hybrid DFT (HSE06) run on MgHgS2 (space group Pmc21, no. 26), neutral S vacancy defect (VS) (site 2 of 2), 32-atom supercell, elemental reference states (remark: doubtful: it includes the strain energy of another functional's geometry) finished: formation energy = 2.41 eV
DFT-PBEsol run on InSb-IV (space group Cmcm), Mn substituting for In (site 2 of 2), 1 in 12 finished: density of states N(E) averaged over approximately EF ± 0.4 eV = 0.400 states/eV per atom, DOS spin polarization near EF = -1.59 %, net μ_spin per cell = 4.108 μB, largest atomic spin magnetic moment = 4.010 μB
SCAN+rVV10 run on Ti3TaC2N2 (space group R-3m) (remark: doubtful: it includes the strain energy of another functional's geometry) finished: heat of formation = -1.47 eV atom⁻¹
hybrid DFT (HSE06) run on CsKMoOF5 (space group Imm2, no. 44) (remark: doubtful: the cell and its end members may not have kept one structure) finished: Cs2MoOF5–K2MoOF5 mixing energy (I4mm endmembers as reference) = 8.117 meV per atom
SG4 run on Y2ZnIn, (110)-oriented film, ≈10 Å thick, In → Pb substitution at the outermost In sites finished: WF = 3.53 eV
GAM run on Ba2SrCaS4 (space group Cmmm, no. 65) finished: hole conductivity effective mass (directional harmonic mean) = 0.628 m₀, G_Hill = 27.60 GPa, Young's modulus (Voigt–Reuss–Hill average) = 68.47 GPa, Γ-point frequency of the computational cell's topmost phonon branch = 258.4 cm⁻¹, Sr3CaS4–Ba3CaS4 mixing energy (Cmmm endmembers as reference) = 35.23 meV per atom, ν_VRH = 0.240
HSE12s run on TiIrO4, (110)-oriented film, t_film ≈ 9 Å, surface ∥ parent {100}_tet, Se replacing the outermost O finished: density of states N(E) averaged over approximately EF ± 0.2 eV = 0.270 states/eV per atom
HSEsol+SOC run on Ag5F3Br2 (space group C2/m, no. 12), (100)-oriented surface, 15.4-Å-thick slab finished: VBM depth below vacuum = 6.26 eV
hybrid DFT (HSE06) run on Al2AsSb (space group Fdd2, no. 43) (remark: doubtful) finished: effective mass of electrons = 0.32 m₀
DFT (r2SCAN) run on Ti6ZnGa (space group Pm-3, no. 200) finished: lattice parameter a = 5.046 Å, density = 5.458 g cm⁻³, avg. NN distance rNN = 2.589 Å, average bond length from Ga to its 12 closest atoms = 2.823 Å
BEEF-vdW run on MnP-type PtSi, Cu substituting for Pt (CuPt), 6.25% Cu doping finished: density of states N(E) averaged over approximately EF ± 0.4 eV = 0.278 states/eV per atom
r²SCAN+rVV10 run on LaNiAu2 (space group Cmcm, no. 63), (001)-oriented surface, 15.0-Å-thick slab finished: surface energy per unit area = 1.51 J/m²